[DFT (r2SCAN)] ordered Hg0.8Zn0.2Se0.4Te0.6 [R3m], biaxially strained by -1% in the (11-20) plane: frequency of the lowest Γ-point optical mode (negative values denote imaginary frequencies) = 15.46 cm^-1
[DFT (r2SCAN)] ordered In1.5Ga1.5N2As [P3m1]: frequency of the lowest Γ-point optical mode (negative values denote imaginary frequencies) = 26.87 cm^-1
[HSE12] AlAuSiSe4 [I-4]: frequency of the lowest Γ-point optical mode (negative values denote imaginary frequencies) = 35.65 cm^-1
[DFT (PBEsol)] Au6PdMg [I4/mmm]: frequency of the lowest Γ-point optical mode (negative values denote imaginary frequencies) = 53.65 cm^-1
[DFT (PBEsol)] InNaTe2 [R-3m]: frequency of the lowest Γ-point optical mode (negative values denote imaginary frequencies) = 58.79 cm^-1
[PET-MAD-S 1.6 (machine-learned potential)] NaGaAs [C2/m], +1.12% shear strain between [001] and [010]: frequency of the lowest Γ-point optical mode (negative values denote imaginary frequencies) = 83.79 cm^-1
[DFT (PBEsol)] ZnRb2H4 [I4/mmm]: frequency of the lowest Γ-point optical mode (negative values denote imaginary frequencies) = -165.9 cm^-1, mean clamped-ion dielectric constant = 4.782, mean long-wavelength refractive index = 2.187, double refraction (ne − no) = -0.227
[Stillinger-Weber (force field)] Zn4Hg3Se7 [I-4m2]: frequency of the lowest Γ-point optical mode (negative values denote imaginary frequencies) = 29.10 cm^-1
[MACE-MPA-0 (machine-learned potential)] ordered Ba0.5Sr0.5NiRuGe2 [C222], at the lattice parameters of BaCaNi2Ru2Ge4: frequency of the lowest Γ-point optical mode (negative values denote imaginary frequencies) = 70.52 cm^-1
[DFT (PBEsol)] ordered MgSiP0.5Sb0.5As [C2], biaxially strained by -1.5% in the (001) plane: frequency of the lowest Γ-point optical mode (negative values denote imaginary frequencies) = 61.52 cm^-1
[r2SCAN+D4] Bi3O4Cl [P4/mmm]: frequency of the lowest Γ-point optical mode (negative values denote imaginary frequencies) = 55.13 cm^-1, mean clamped-ion dielectric constant = 5.713, mean long-wavelength refractive index = 2.390
[PET-OMat-S (machine-learned potential)] In4AlAs3Sb2 [Imm2]: frequency of the lowest Γ-point optical mode (negative values denote imaginary frequencies) = 35.78 cm^-1
[MACE-MPA-0 (machine-learned potential)] WTa4 [R-3m], -1.5% uniaxial deformation along [11-20]: frequency of the lowest Γ-point optical mode (negative values denote imaginary frequencies) = 115.1 cm^-1
[DFT (r2SCAN)] In2CuO4 [P4/ncc] (remark: not the ground state): frequency of the lowest Γ-point optical mode (negative values denote imaginary frequencies) = 88.30 cm^-1
[DFT (PBEsol)] NbYb6O12 [R-3], at the lattice parameters of Y6NbO12: frequency of the lowest Γ-point optical mode (negative values denote imaginary frequencies) = 83.81 cm^-1
[DFT (PBEsol)] ordered Cs1.5Rb0.5AuAs [Pm]: frequency of the lowest Γ-point optical mode (negative values denote imaginary frequencies) = 34.02 cm^-1
[DFT (r2SCAN)] MgCd4O5 [I4/m], +2% biaxial strain in the (100) plane: frequency of the lowest Γ-point optical mode (negative values denote imaginary frequencies) = -80.32 cm^-1
[DFT (PBEsol)] Mg2PN3 [Cmc21], biaxially strained by +2% in the (100) plane: frequency of the lowest Γ-point optical mode (negative values denote imaginary frequencies) = 220.1 cm^-1, isotropic average of the lattice thermal conductivity tensor at 300 K = 23.89 W/(m K), average lattice thermal conductivity of the isotopically pure crystal at 300 K = 24.45 W/(m K)
[DFT (r2SCAN)] AlNaS2 [C2], at the lattice parameters of NaAlSe2: frequency of the lowest Γ-point optical mode (negative values denote imaginary frequencies) = 70.10 cm^-1, mean clamped-ion dielectric constant = 2.409, mean long-wavelength refractive index = 1.552
[PET-OMAD-S (machine-learned potential)] TiRh3 [Pm-3m], +3% uniaxial strain along [001]: frequency of the lowest Γ-point optical mode (negative values denote imaginary frequencies) = 152.9 cm^-1
[DFT (PBEsol)] AlAuS2 [I-42d]: frequency of the lowest Γ-point optical mode (negative values denote imaginary frequencies) = -29.50 cm^-1
[hybrid DFT (HSE06)] Ga4In2NP4As [P1], biaxially strained by -1% in the (100) plane: frequency of the lowest Γ-point optical mode (negative values denote imaginary frequencies) = 69.19 cm^-1
[revPBE0] MgZn2CdTe4 [Pm]: frequency of the lowest Γ-point optical mode (negative values denote imaginary frequencies) = 40.19 cm^-1
[DFT (r2SCAN)] NiCu3Ag2 [P-3m1], +1% uniaxial strain along [0001]: frequency of the lowest Γ-point optical mode (negative values denote imaginary frequencies) = 45.81 cm^-1